zircon-type hafnium silicate, Sc_Hf center, spin-polarized, total moment 2 μB at charge state +1 and 1 μB at charge state 0
functional: HSE06
remark: the same atoms are lower as another defect; such energies were too low in their lab check
vertical emission energy for radiative electron capture at charge state +1: 5.90 eV
vertical photoionization energy for hole emission from charge state +1: 1.34 eV

Si (silicon), Naᵢ–Au_Si center, total magnetic moment 0 μB for q = 0 and 1 μB for q = -1, metastable configuration at q = 0
functional: HISS
remark: the spin is unsure; a lower electronic state was found; such values missed their lab check
vertical emission energy for radiative electron capture at charge state 0: 0.43 eV
Franck-Condon photoionization energy for electron release from charge -1: 0.79 eV
vertical optical emission energy, defect to valence band, charge -1 before capture: 0.63 eV
vertical photoionization energy for hole emission from charge state 0: 0.99 eV

hexagonal lanthanum oxide, Ni_La center, total magnetic moment 2 μB for q = -1 and 1 μB for q = -2, metastable configuration at q = -2
functional: DD-r2SCAN
remark: it has rearranged away from the named sites; the host also self-traps holes; such values missed their lab check
vertical optical emission energy, defect to valence band, charge -2 before capture: 2.92 eV

rutile germanium dioxide (P4₂/mnm, no. 136), W_Ge center, spin-polarized, total moment 1 μB at charge state +1 and 2 μB at charge state 0
functional: DD-r2SCAN
remark: such values missed their lab check
vertical emission energy for radiative electron capture at charge state +1: 0.28 eV
Franck-Condon photoionization energy for electron release from charge 0: 2.08 eV
vertical optical emission energy, defect to valence band, charge 0 before capture: 2.92 eV
vertical photoionization energy for hole emission from charge state +1: 4.72 eV

tetragonal SrTiO3 (I4/mcm), Cu on Ti's site, net spin 0 μB at charge +1 and 1 μB at charge 0
functional: HISS
remark: a lower electronic state was found; depends on the cell's size; may include a distortion of the host itself; such values missed their lab check
vertical emission energy for radiative electron capture at charge state +1: 1.68 eV
vertical photoionization energy for hole emission from charge state +1: 2.37 eV

low quartz (silica), Ag_Si center, spin-polarized, total moment 2 μB at charge state +1 and 1 μB at charge state 0
functional: HSE06
remark: the same atoms are lower as another defect; such energies were too low in their lab check
vertical emission energy for radiative electron capture at charge state +1: 6.14 eV
vertical photoionization energy for hole emission from charge state +1: 1.68 eV

monoclinic gallium oxide, V_Ga–N_O center, Ga site with 4 O neighbours at a mean 1.84 Å and O site with 3 Ga neighbours at a mean 1.87 Å, magnetic moment 0 μ_B at q = +2 and 1 μ_B at q = +1
functional: HISS
remark: one charge is never the lowest (negative U); the same atoms are lower as another defect; it has rearranged away from the named sites; the host also self-traps holes; such values missed their lab check
vertical optical emission energy, defect to valence band, charge +1 before capture: 1.40 eV
vertical photoionization energy for hole emission from charge state +2: 4.96 eV

m-hafnium oxide, V_O–Sr_Hf center, O site with Hf coordination number 3 and average bond distance 2.08 Å, supercell moment 0 μB for charge 0, 1 μB for charge -1
functional: DD-r2SCAN
remark: the host also self-traps holes; such values missed their lab check
vertical optical emission energy, defect to valence band, charge -1 before capture: 3.42 eV
vertical photoionization energy for hole emission from charge state 0: 6.20 eV

Cu2O (Pn-3m), Zn on Cu's site, net spin 0 μB at charge +1 and 1 μB at charge 0
functional: DD-r2SCAN
remark: such values missed their lab check
vertical emission energy for radiative electron capture at charge state +1: 0.52 eV
Franck-Condon photoionization energy for electron release from charge 0: 1.14 eV
vertical optical emission energy, defect to valence band, charge 0 before capture: 1.01 eV
vertical photoionization energy for hole emission from charge state +1: 1.63 eV

beta-Si3N4 (P63/m), vacancy of Si next to interstitial H, net spin 1 μB at charge -2 and 0 μB at charge -3
functional: HISS
remark: one charge is never the lowest (negative U); such values missed their lab check
vertical emission energy for radiative electron capture at charge state -2: 2.77 eV
Franck-Condon photoionization energy for electron release from charge -3: 4.72 eV
vertical optical emission energy, defect to valence band, charge -3 before capture: 1.90 eV
vertical photoionization energy for hole emission from charge state -2: 3.86 eV

monoclinic zirconia (P2₁/c, no. 14), Fe_Zr center, spin-polarized, total moment 5 μB at charge state -1 and 4 μB at charge state -2
functional: r2SCAN
remark: the host also self-traps holes; such energies were too low in their lab check
vertical optical emission energy, defect to valence band, charge -2 before capture: 2.25 eV
vertical photoionization energy for hole emission from charge state -1: 3.82 eV

C (Fd-3m), Be on C's site next to O on C's site, net spin 0 μB at charge 0 and 1 μB at charge -1
functional: r2SCAN
remark: such energies were too low in their lab check
vertical emission energy for radiative electron capture at charge state 0: 1.53 eV
Franck-Condon photoionization energy for electron release from charge -1: 3.26 eV
vertical optical emission energy, defect to valence band, charge -1 before capture: 1.10 eV
vertical photoionization energy for hole emission from charge state 0: 2.83 eV

zinc-blende SiGe, V_Ge–P_Ge center, ordered-alloy cell, N↑ − N↓ equivalent to 1 μB with defect charge 0 and 0 μB with defect charge -1
functional: r2SCAN
remark: the same atoms are lower as another defect; it has rearranged away from the named sites; a lower electronic state was found; such energies were too low in their lab check
vertical emission energy for radiative electron capture at charge state 0: 0.27 eV
vertical photoionization energy for hole emission from charge state 0: 0.50 eV

cubic yttrium oxide (Ia3̄, no. 206), Hᵢ center, total magnetic moment 1 μB for q = 0 and 0 μB for q = -1, metastable configuration at q = 0
functional: HISS
remark: one charge is never the lowest (negative U); the host also self-traps holes; such values missed their lab check
vertical optical emission energy, defect to valence band, charge -1 before capture: 0.82 eV
vertical photoionization energy for hole emission from charge state 0: 3.99 eV

α-alumina (R3̄c, no. 167), V_O–F_O center, total magnetic moment 0 μB for q = +3 and 1 μB for q = +2, metastable configuration at q = +2
functional: HSE06
remark: the pair isn't bound at some charges; such energies were too low in their lab check
vertical emission energy for radiative electron capture at charge state +3: 2.71 eV
Franck-Condon photoionization energy for electron release from charge +2: 6.14 eV
vertical optical emission energy, defect to valence band, charge +2 before capture: 1.97 eV
vertical photoionization energy for hole emission from charge state +3: 5.40 eV

4H-silicon carbide (P6₃mc, no. 186), Cᵢ–P_C center, at a hexagonal (h) C lattice site, total spin moment 0 μB in the +3 charge state and 1 μB in the +2 charge state, a metastable rather than ground state in the +2 charge state
functional: HSE06
remark: it has rearranged away from the named sites; the pair isn't bound at some charges; such energies were too low in their lab check
vertical emission energy for radiative electron capture at charge state +3: 0.85 eV
Franck-Condon photoionization energy for electron release from charge +2: 2.25 eV
vertical optical emission energy, defect to valence band, charge +2 before capture: 0.89 eV
vertical photoionization energy for hole emission from charge state +3: 2.29 eV

AlN (aluminum nitride), V_Al–C_N center, total magnetic moment 0 μB for q = 0 and 1 μB for q = -1, metastable configuration at q = 0
functional: DD-r2SCAN
remark: one charge is never the lowest (negative U); the same atoms are lower as another defect; a lower electronic state was found; such values missed their lab check
vertical emission energy for radiative electron capture at charge state 0: 5.37 eV
Franck-Condon photoionization energy for electron release from charge -1: 6.42 eV
vertical optical emission energy, defect to valence band, charge -1 before capture: 0.23 eV
vertical photoionization energy for hole emission from charge state 0: 1.27 eV

GaN (gallium nitride), Mg_Ga–Li_Ga center, spin-polarized, total moment 1 μB at charge state -2 and 0 μB at charge state -3
functional: r2SCAN
remark: the pair isn't bound at some charges; such energies were too low in their lab check
vertical emission energy for radiative electron capture at charge state -2: 0.25 eV
Franck-Condon photoionization energy for electron release from charge -3: 1.37 eV
vertical optical emission energy, defect to valence band, charge -3 before capture: 1.00 eV
vertical photoionization energy for hole emission from charge state -2: 2.11 eV

bixbyite indium oxide (Ia3̄, no. 206), Rh_In center, In site with O coordination number 6 and average bond distance 2.18 Å, supercell moment 2 μB for charge +2, 1 μB for charge +1
functional: HISS
remark: such values missed their lab check
vertical emission energy for radiative electron capture at charge state +2: 1.94 eV

InP (indium phosphide), W_In center, spin-polarized, total moment 2 μB at charge state +1 and 1 μB at charge state 0
functional: HSE06
remark: such energies were too low in their lab check
vertical emission energy for radiative electron capture at charge state +1: 0.06 eV
Franck-Condon photoionization energy for electron release from charge 0: 0.25 eV
vertical optical emission energy, defect to valence band, charge 0 before capture: 1.10 eV
vertical photoionization energy for hole emission from charge state +1: 1.29 eV

Ge (germanium), V_Ge–V_Ge center, spin-polarized, total moment 1 μB at charge state -1 and 2 μB at charge state -2
functional: HSE06
remark: the spin is unsure; a lower electronic state was found; less sure for a partly filled level; depends on the cell's size; such energies were too low in their lab check
vertical emission energy for radiative electron capture at charge state -1: 0.45 eV
Franck-Condon photoionization energy for electron release from charge -2: 0.50 eV
vertical optical emission energy, defect to valence band, charge -2 before capture: 0.29 eV
vertical photoionization energy for hole emission from charge state -1: 0.34 eV

HfZrO₄ (HZO) (Pc, no. 7), V_O–La_Zr center, O site, 1 Hf + 2 Zr neighbours at a mean 2.11 Å, net moment 0 μB at charge -1 and 1 μB at charge -2
functional: HSE06
remark: one charge is never the lowest (negative U); the host also self-traps holes; such energies were too low in their lab check
vertical optical emission energy, defect to valence band, charge -2 before capture: 4.39 eV

zinc-blende GaP (F-43m), interstitial Ga, net spin 1 μB at charge +2 and 0 μB at charge +1, in a metastable form at charge +1
functional: HISS
remark: such values missed their lab check
vertical emission energy for radiative electron capture at charge state +2: 1.58 eV
Franck-Condon photoionization energy for electron release from charge +1: 1.84 eV
vertical optical emission energy, defect to valence band, charge +1 before capture: 0.70 eV
vertical photoionization energy for hole emission from charge state +2: 0.96 eV

rutile SnO2 (P42/mnm), Zn on Sn's site, net spin 1 μB at charge -1 and 0 μB at charge -2
functional: DD-r2SCAN
remark: such values missed their lab check
vertical emission energy for radiative electron capture at charge state -1: 0.71 eV
Franck-Condon photoionization energy for electron release from charge -2: 3.14 eV
vertical optical emission energy, defect to valence band, charge -2 before capture: 0.85 eV
vertical photoionization energy for hole emission from charge state -1: 3.28 eV

GaAs (gallium arsenide), Ta_Ga center, spin-polarized, total moment 1 μB at charge state +1 and 2 μB at charge state 0
functional: r2SCAN
remark: such energies were too low in their lab check
vertical emission energy for radiative electron capture at charge state +1: 0.51 eV
Franck-Condon photoionization energy for electron release from charge 0: 0.68 eV
vertical optical emission energy, defect to valence band, charge 0 before capture: 0.28 eV
vertical photoionization energy for hole emission from charge state +1: 0.45 eV

rutile TiO2 (P42/mnm), Au on Ti's site, net spin 1 μB at charge -2 and 0 μB at charge -3, in a metastable form at charge -2
functional: r2SCAN
remark: depends on the cell's size; the host also self-traps holes; a lower state was found; such energies were too low in their lab check
vertical optical emission energy, defect to valence band, charge -3 before capture: 1.09 eV
vertical photoionization energy for hole emission from charge state -2: 2.21 eV

ZnO (zinc oxide), V_O–Ga_Zn center, spin-polarized, total moment 1 μB at charge state +2 and 0 μB at charge state +1
functional: HSE06
remark: one charge is never the lowest (negative U); the pair isn't bound at some charges; such energies were too low in their lab check
vertical emission energy for radiative electron capture at charge state +2: 0.60 eV
vertical photoionization energy for hole emission from charge state +2: 1.95 eV

zircon-type ZrSiO₄, N_O center, spin-polarized, total moment 0 μB at charge state +1 and 1 μB at charge state 0
functional: DD-r2SCAN
remark: one charge is never the lowest (negative U); the same atoms are lower as another defect; a lower electronic state was found; such values missed their lab check
vertical emission energy for radiative electron capture at charge state +1: 0.84 eV
vertical photoionization energy for hole emission from charge state +1: 6.84 eV

AlAs (aluminum arsenide), Cr_Al center, spin-polarized, total moment 2 μB at charge state +1 and 3 μB at charge state 0
functional: r2SCAN
remark: may be a broken-symmetry spin state; such energies were too low in their lab check
vertical emission energy for radiative electron capture at charge state +1: 1.20 eV
Franck-Condon photoionization energy for electron release from charge 0: 1.58 eV
vertical optical emission energy, defect to valence band, charge 0 before capture: 0.23 eV
vertical photoionization energy for hole emission from charge state +1: 0.61 eV